Simulation summary

At the HSE06 level, Ga22Li2Ge3 (P1, No. 1) (short dopant–dopant distance) (remark: doubtful: it includes the strain energy of another functional's geometry) shows a pair binding energy (negative = bound) of -0.397 eV.
According to LDA, Ga2Cs2As2O (110) (C2/m, No. 12) (t_film = 3.8 Å) has an ionization energy of 3.2 eV.